compound & symmetry & case & theory & calculated minimum direct band gap [eV] \\
\hline
AlNbO4 & P21212 & (010) surface, 7.4 Å film & HSEsol & 3.855 \\
Sr2Zn3O5 & - & (010) slab, about 8 Å thick, orientation given in the ordered crystal's axes, with magnesium in place of the outermost zinc & sX-LDA & 3.300 \\
CdZnS2 & Cm & (010) surface, 3.9 Å film & HISS & 3.851 \\
NaAgN2O4 & Fdd2, no. 43 & (100) surface plane, 9.6 Å thick & r2SCAN & 2.378 \\